La<sub>2</sub>Ag<sub>2</sub>O<sub>5</sub> [C2/m], at 2 GPa; r²SCAN; longest Ag–neighbour distance in the first coordination sphere: 2.123 Å; ΔV/V<sub>0</sub>: -1.964 %
BeAg2GeTe3Se [P1], biaxial ε∥ = +3%, (001) plane; HSE06; longest Ag–neighbour distance in the first coordination sphere: 2.879 Å; strain perpendicular to the (001) plane: -4.022 %
Ca<sub>6</sub>PtAg [Amm2], +1.5% uniaxial strain along [010]; r²SCAN; longest Ag–neighbour distance in the first coordination sphere: 3.329 Å; average strain perpendicular to the loading direction: -0.623 %
Ag<sub>3</sub>As<sub>11</sub> [Cm], -2% biaxial strain in the (001) plane; HSE06; longest Ag–neighbour distance in the first coordination sphere: 2.715 Å
orthorhombic Ag<sub>3</sub>Sn, -1% biaxial strain in the (001) plane; r²SCAN; longest Ag–neighbour distance in the first coordination sphere: 3.075 Å; strain perpendicular to the (001) plane: 1.216 %
Ag<sub>2</sub>O<sub>3</sub> [Fdd2], +1.5% uniaxial strain along [001]; HSE06; longest Ag–neighbour distance in the first coordination sphere: 2.043 Å; average strain perpendicular to the loading direction: -0.390 %
Cs<sub>2</sub>AgTaSe<sub>4</sub> [Fddd], +2% uniaxial strain along [010]; GGA-PBEsol; longest Ag–neighbour distance in the first coordination sphere: 2.614 Å; average strain perpendicular to the loading direction: -0.495 %
TiAg [Pmma], -1.2% biaxial strain in the (010) plane; r²SCAN; longest Ag–neighbour distance in the first coordination sphere: 2.949 Å; strain perpendicular to the (010) plane: 1.490 %
Ag2HgGeSe3Te [Cm], at 3 GPa; r²SCAN; longest Ag–neighbour distance in the first coordination sphere: 2.812 Å; ΔV/V<sub>0</sub>: -7.213 %
CaAg3Ga2 [Cmmm]; r²SCAN; longest Ag–neighbour distance in the first coordination sphere: 3.448 Å
SrAgIn [Imm2], -0.75% biaxial strain in the (001) plane; r²SCAN; longest Ag–neighbour distance in the first coordination sphere: 3.604 Å; strain perpendicular to the (001) plane: 0.731 %
Zr2Co2Ag [Immm], -1.5% biaxial strain in the (001) plane; r²SCAN; longest Ag–neighbour distance in the first coordination sphere: 2.589 Å; strain perpendicular to the (001) plane: 1.536 %